First-principles data

At the r2SCAN+rVV10 level, rock salt ZnO with Na on 16.7% of the cation sites and Ga on 16.7% of the cation sites (stress-free, one quasi-random Zn32Na8Ga8O48 cell) shows an effective coordination number of Zn of 5.7, a mean bond length of Zn of 2.125 Å, an effective coordination number of Ga of 5.8, a mean bond length of Ga of 2.013 Å, an effective coordination number of Na of 5.9 and a mean bond length of Na of 2.247 Å. At the r2SCAN+rVV10 level, ZB Zn₀.₆₇Mg₀.₃₃O containing aluminum dopants on 8.33% of cation sites and compensating cation vacancies at a site fraction of 4.17% (fully relaxed Zn₂₆Mg₁₆Al₄O₄₈ supercell, one special quasi-random structure) shows an effective coordination number of Zn of 3.9, a mean bond length of Zn of 1.965 Å, an effective coordination number of Mg of 3.9, a mean bond length of Mg of 1.959 Å, an effective coordination number of Al of 3.9 and a mean bond length of Al of 1.782 Å.